First-principles data

| Compound | Symmetry | Functional | Reflectance at 450 nm [%] | Reflectance at 550 nm [%] | Reflectance at 633 nm [%] | Reflectance at 650 nm [%] |
|---|---|---|---|---|---|---|
| L21 AgAuZn2 | - | r²SCAN | 55 | 50 | 93 | 94 |
| SmCuIn | P-62m | r²SCAN | 46 | 54 | 50 | 51 |